Simulation summary

compound & system & theory & remark & isotropic ³¹P hyperfine coupling constant [MHz] & axial hyperfine parameter b of phosphorus-31 (with A∥ = a + 2b) [MHz] \\
\hline
GaP & Ru atom occupying a Ga lattice site, charge -1, spin 1, about C3v symmetry, nucleus: P with 1 Ru at 2.27 Å and 3 Ga at 2.36 to 2.37 Å, 2.27 Å from the atom with the most spin & HSE06 & the ground state is unsure; the isotropic part lacks core polarization & -39.6 & -3.90 \\